First-principles data

[transition-state theory on r2SCAN+rVV10] bare platinum(111), tetraisopropoxohafnium adsorbed, surface cell area 1.67 nm², p = 10 Pa (remark: its electronic state is in doubt): log10 of the equilibrium fractional coverage by the intact molecule, ignoring reactions (250 °C) = 0.0